DFT results

r2SCAN+rVV10 run on BaLaThCuAu₂Bi₄ (Cc) finished: volumetric mass density = 10.87 g/cm3, energy relative to competing phases = 23 meV/atom, energy of cohesion = 4.24 eV per atom
r²SCAN run on WSi₂N₄ (P6₃/mmc) finished: volumetric mass density = 6.71 g/cm3, energy relative to competing phases = -74 meV/atom, energy of cohesion = 6.32 eV per atom